Calculated properties

- NaCsSe₃ (Cmc2₁): r2SCAN+rVV10 mean Bader charge (Cs) 0.77 e, mean Bader charge (Na) 0.85 e, mean Bader charge (Se) -0.54 e
- Zn₂Au₂Ba₃Sb₄ (P3̄m1): r2SCAN+rVV10 bulk modulus 50 GPa
- InAu₂Ag₂ (C2/c): DFT-r2SCAN volume 18 Å³/atom
- In₄MgY₅ (P4/mmm): DFT-r2SCAN mean Bader charge (Y) 1.34 e, mean Bader charge (Mg) -0.62 e, mean Bader charge (In) -1.52 e